{"compound": "an O vacancy near the interface of amorphous Al2O3 on monolayer WSe2", "system": "1.7 Å into the amorphous Al2O3 from interface 1, at a site bonded to 3 Al", "method": "HISS", "remark": "one site in one model; shallow levels aren't counted; a lower structure may be missing", "energetically favored charge state with E_F at the top of the valence band of monolayer WSe2 [e]": 2, "charge state with the lowest formation energy for E_F at the CBM of ML WSe2 [e]": 0.00}